DFT results

With PBEsol, we obtain for TaNbCo₄Ga₂ (P4/mmm) an excess enthalpy over a mechanical mixture of Fm3̄m TaCo₂Ga and Fm3̄m NbCo₂Ga of -0.397 meV per atom.